First-principles data

orthorhombic LaMg7Cu5 in Imm2, orthorhombic
functional: r2SCAN
density of states at the Fermi level: 0.49 per eV per atom

trigonal AcUZrO6 in P-31c, trigonal
functional: HSE06
theoretical bandgap: 3.81 eV